Calculated properties

Task: estimate the DFT-r2SCAN result for an O atom (bonded to 3 Ga; 3.25 Å from the defect) at interstitial H (charge -1; as a hydroxyl; nearest metals Zn at 2.4 Å, Zn at 2.5 Å, Ga at 2.6 Å, Ga at 2.8 Å and Zn at 3.0 Å) in amorphous Ga-Zn oxide (Ga:Zn = 1:1) (remark: not checked against measurements; a learned potential made the glass; metals trap two of the electrons; includes a lasting rearrangement of the glass; without the cell's charged background, about 0.2 eV higher per unit of positive charge; with the core hole its sign may differ).
Answer: initial-state contribution to the O 1s binding energy shift from the average over O atoms in the defect-free film 0.26 eV and initial-state O 1s core-level binding energy shift relative to the same atom in the defect-free structure -0.23 eV

Task: estimate the DFT-r2SCAN result for an O atom (bonded to 1 In and 2 Ga; 3.82 Å from the defect) at an O vacancy (charge 0; the missing O was bonded to 1 In and 2 Ga; nearest metals In at 1.7 Å, Ga at 1.8 Å, Ga at 2.6 Å, Ga at 3.1 Å and In at 3.8 Å) in In-Ga-Zn oxide (amorphous, 3:2:1 metal atomic ratio) (remark: not checked against measurements; a learned potential made the glass; with the core hole its sign may differ).
Answer: initial-state contribution to the O 1s binding energy shift from the average over O atoms in the defect-free film 0.10 eV and initial-state O 1s core-level binding energy shift relative to the same atom in the defect-free structure 0.01 eV

Task: estimate the DFT-r2SCAN result for an O atom (bonded to 1 Ga and 3 Zn; 3.06 Å from the defect) at interstitial H (charge -1; as a hydroxyl; nearest metals Ga at 2.3 Å, Zn at 2.4 Å, Zn at 2.7 Å, In at 2.8 Å and Ga at 2.8 Å) in amorphous In-Ga-Zn oxide (In:Ga:Zn = 1:3:2) (remark: not checked against measurements; a learned potential made the glass; metals trap two of the electrons, and in HSE06 such forms are almost never as stable as charge +1; includes a lasting rearrangement of the glass; without the cell's charged background, about 0.2 eV higher per unit of positive charge; with the core hole its sign may differ).
Answer: initial-state contribution to the O 1s binding energy shift from the average over O atoms in the defect-free film 0.20 eV and initial-state O 1s core-level binding energy shift relative to the same atom in the defect-free structure 0.31 eV

Task: estimate the DFT-r2SCAN result for an O atom (bonded to 1 In, 1 Ga and 2 Zn; 2.43 Å from the defect) at interstitial H (charge -1; as H on metal; nearest metals Ga at 1.7 Å, In at 1.9 Å, Zn at 2.8 Å, Zn at 2.9 Å and Zn at 3.2 Å) in amorphous In-Ga-Zn oxide (In:Ga:Zn = 1:1:2) (remark: not checked against measurements; a learned potential made the glass; usually not the lowest form at this charge; without the cell's charged background, about 0.2 eV higher per unit of positive charge; with the core hole its sign may differ).
Answer: initial-state contribution to the O 1s binding energy shift from the average over O atoms in the defect-free film 0.20 eV and initial-state O 1s core-level binding energy shift relative to the same atom in the defect-free structure -0.05 eV

Q: What does DFT-r2SCAN give for an O atom (bonded to 1 In and 2 Ga; 2.60 Å from the defect) at interstitial H (charge -1; as a hydroxyl; nearest metals Ga at 2.6 Å, Ga at 2.7 Å, In at 2.7 Å, In at 2.8 Å and In at 3.2 Å) in In-Ga-Zn oxide (amorphous, 3:1:1 metal atomic ratio) (remark: not checked against measurements; a learned potential made the glass; metals trap two of the electrons, and in HSE06 such forms are almost never as stable as charge +1; without the cell's charged background, about 0.2 eV higher per unit of positive charge; with the core hole its sign may differ)?
A: The initial-state contribution to the O 1s binding energy shift from the average over O atoms in the defect-free film is -0.16 eV and the initial-state O 1s core-level binding energy shift relative to the same atom in the defect-free structure is -0.18 eV.

Task: estimate the DFT-r2SCAN result for an O atom (bonded to 2 In and 2 Zn; 2.61 Å from the defect) at an O vacancy with one H 2.4 Å away (charge -1; as H on metal; the missing O was bonded to 3 In and 1 Ga; the metals nearest to the vacant site are Ga at 1.4 Å, In at 1.9 Å, In at 2.1 Å, In at 2.5 Å and Ga at 3.4 Å) in amorphous InGaZnO4 (a-InGaZnO4) (remark: not checked against measurements; a learned potential made the glass; it may ionize in a larger cell; metals trap two of the electrons, and in HSE06 such forms are almost never as stable as charge +1; without the cell's charged background, about 0.2 eV higher per unit of positive charge; with the core hole its sign may differ).
Answer: initial-state contribution to the O 1s binding energy shift from the average over O atoms in the defect-free film -0.28 eV and initial-state O 1s core-level binding energy shift relative to the same atom in the defect-free structure -0.20 eV

Task: estimate the DFT-r2SCAN result for an O atom (bonded to 2 In and 2 Zn; 2.70 Å from the defect) at interstitial H (charge -1; as H on metal; nearest metals In at 1.9 Å, In at 2.0 Å, In at 2.8 Å, Zn at 3.0 Å and In at 3.2 Å) in amorphous In-Zn-O with In:Zn = 5:1 (remark: not checked against measurements; a learned potential made the glass; usually not the lowest form at this charge; includes a lasting rearrangement of the glass; without the cell's charged background, about 0.2 eV higher per unit of positive charge; with the core hole its sign may differ).
Answer: initial-state contribution to the O 1s binding energy shift from the average over O atoms in the defect-free film -0.23 eV and initial-state O 1s core-level binding energy shift relative to the same atom in the defect-free structure -0.04 eV

Task: estimate the DFT-r2SCAN result for an O atom (bonded to 1 In and 3 Zn; to 1 In and 2 Zn without the defect; 3.52 Å from the defect) at an O vacancy (charge +2; the missing O was bonded to 2 In and 2 Zn; nearest metals In at 2.4 Å, In at 2.4 Å, Zn at 2.5 Å, Zn at 2.5 Å and Zn at 2.8 Å) in amorphous In-Zn-O with In:Zn = 1:2 (remark: not checked against measurements; a learned potential made the glass; includes a lasting rearrangement of the glass; without the cell's charged background, about 0.2 eV higher per unit of positive charge; with the core hole its sign may differ).
Answer: initial-state contribution to the O 1s binding energy shift from the average over O atoms in the defect-free film -0.24 eV and initial-state O 1s core-level binding energy shift relative to the same atom in the defect-free structure 0.09 eV